DFT results

We ran PBEsol on ScAlN2 in C2/m (-3% uniaxial strain along [001], other dimensions held) and found that its static dielectric constant is 34.
We ran PBE on Li₄PbSe₂I₂ in #123 (+3.6% uniaxial strain along [100], other dimensions held) (remark: without LO-TO splitting) and found that its highest optical phonon frequency at Γ is 397 cm-1.
When Na₄CuO₃ in #9 is calculated with r2SCAN+D3(BJ), the magnetic moment is 0.1 μB/atom.
We ran SCAN on In₂Ga₂SSe₃ in #156 (+2% biaxial strain in the (0001) plane, other dimensions held) and found that its theoretical Eg is 0.7 eV.
When Pb₈SSe₇ in #38 is calculated with RPBE (remark: doubtful: the gap is so narrow that the bands may be inverted), the hole effective mass (harmonic mean over directions) is 0.095 m_e.
When Hf2Ti2VN5 in I4/mmm (+2% biaxial strain in the (001) plane) is calculated with MACE-MPA-0 (machine-learned potential), the mean atomic volume is 11 Å³ per atom.
We ran AM05 on CuF in I4/mmm (remark: doubtful: it includes the strain energy of another functional's geometry) and found that its formation energy per atom is -0.7 eV per atom.
We ran PET-MAD-S 1.6+D3(BJ) (machine-learned potential) on WMoSe₂Te₂ in #156 (+2.25% biaxial strain in the (0001) plane) and found that its ΔE vs. the undeformed cell is 11.73 meV atom⁻¹ and its mean biaxial stress (tension positive) is 3.564 GPa.
We ran PBE0@PBE on BiAlS3 in R3c and found that its theoretical Eg is 2.7 eV.
We ran RPBE on CoNi7Si3Ge in Pm and found that its density of states within about 0.4 eV of the Fermi energy is 0.446 states/eV per atom.
When Sr₂HfPbO₆ in #225 is calculated with GW (G0W0@PBE), the theoretical Eg is 3.7 eV.
When Sn₄SiGe₃ in #156 (+3% biaxial strain in the (0001) plane) is calculated with r²SCAN, the mean atomic volume is 30 Å³ per atom.